Simulation summary

Crystal & Space group & Case & Functional & Result \\
\hline
Sc2NbSi2 & P4/mbm & - & DFT-PBEsol & resistivity ρ at 300 K 33.0 uOhm cm \\
Cu5Ga & Cmmm & - & HSEsol & density of electronic states g(E) within roughly 0.2 eV on either side of the Fermi level 0.225 states/eV per atom \\
PdSrF$_6$ & Fm$\bar{3}$m, No. 225 & - & PBEsol+DMFT & max. long-lived d moment (PM state) 0.000 μB; instantaneous d-shell moment (maximum over sites) 0.995 μB \\
Cu2ZnSnS4 & I-42m & - & PET-OMat-S (machine-learned potential) & ΔE (vs. I$\bar{4}$ phase) 1.36 meV atom⁻¹ \\
Ga$_4$In$_3$NAs$_6$ & Cm, No. 8 & - & HISS & theoretical lowest direct bandgap 0.590 eV; directionally averaged hole effective mass (harmonic mean) 0.130 mₑ \\
In$_4$AgNi & P4/mmm, No. 123 & under an applied pressure of 6 GPa & DFT-PBEsol & lowest optical phonon frequency at Γ (imaginary shown as negative) 86.16 1/cm \\
Zr4NiSi & I422 & - & MACE-MPA-0 (machine-learned potential) & elastic stiffness constant C$_{44}$ 58.64 GPa; Poisson's ratio (Voigt–Reuss–Hill average) 0.311; polycrystalline P-wave velocity 5.208 km/s; polycrystalline shear wave velocity 2.730 km/s; θ$_D$ from the mean sound velocity 341.0 K \\
Rb$_4$HCl$_3$ & Pm$\bar{3}$m, No. 221 & - & DFT-PBEsol & m$_e$* 0.71 mₑ \\